ordered AgAlSe₀.₅S₁.₅ [C2], fluorine substitutional on selenium (F_Se)
functional: r²SCAN with HSE06 band edges
(+/-) defect level above the top of the valence band: 2.16 eV
(+/-) defect level below the bottom of the conduction band: 0.75 eV

ferroelectric NbLiO₃ [R3c], tin substitutional on niobium (Sn_Nb)
functional: hybrid DFT (HSE06)
remark: further charges may be stable
(3+/-) defect level above the top of the valence band: 1.17 eV
(3+/-) defect level below the bottom of the conduction band: 3.96 eV